Calculated properties

Q: What does DFT (PBEsol) give for WHf3S4Se4 (R3m)?
A: The reflectance R at λ = 589 nm is 36.81 %, the optical constant n at 589 nm is 3.117, the extinction coefficient k at 589 nm is 1.668, the optical constant n at 193 nm is 2.214 and the extinction coefficient k at 193 nm is 1.934.

Q: What does hybrid DFT (HSE06) give for PbSnZn2Te4 (P3m1, #156)?
A: The reflectance R at λ = 589 nm is 26.32 %, the optical constant n at 589 nm is 3.075, the extinction coefficient k at 589 nm is 0.300, the optical constant n at 193 nm is 1.393 and the extinction coefficient k at 193 nm is 2.179.

Task: estimate the MS2 result for Zr2AuIn3 (R-3m, #166).
Answer: reflectance R at λ = 589 nm 47.54 %, extinction coefficient k at 589 nm 2.560, optical constant n at 193 nm 1.164 and extinction coefficient k at 193 nm 2.391

Task: estimate the DFT (r2SCAN) result for NbIr (P4/mmm) (-2% uniaxial strain along [001]).
Answer: reflectance R at λ = 589 nm 54.80 %, optical constant n at 193 nm 1.403 and extinction coefficient k at 193 nm 2.848

Q: What does DFT (PBEsol) give for Hg2ZnSeTe2 (P3m1) (at 2 GPa)?
A: The reflectance R at λ = 589 nm is 36.90 %, the optical constant n at 589 nm is 3.482, the optical constant n at 193 nm is 1.492 and the extinction coefficient k at 193 nm is 2.164.

Q: What does DFT (PBEsol) give for Cd3N2 (P-3m1)?
A: The reflectance R at λ = 589 nm is 40.59 %, the optical constant n at 589 nm is 3.835, the extinction coefficient k at 589 nm is 1.563, the optical constant n at 193 nm is 2.092 and the extinction coefficient k at 193 nm is 1.565.

Task: estimate the rev-vdW-DF2 result for MoSn2S2Se4 (P3m1) (at 1.5 GPa).
Answer: reflectance R at λ = 589 nm 39.72 %, optical constant n at 589 nm 3.926, extinction coefficient k at 589 nm 1.336, optical constant n at 193 nm 1.620 and extinction coefficient k at 193 nm 2.395

Task: estimate the r2SCAN+D3(BJ) result for W2MoS2Se2Te2 (P3m1) (+1.5% biaxial strain in the (0001) plane).
Answer: reflectance R at λ = 589 nm 36.82 %, optical constant n at 589 nm 3.841, extinction coefficient k at 589 nm 0.939, optical constant n at 193 nm 1.773 and extinction coefficient k at 193 nm 1.984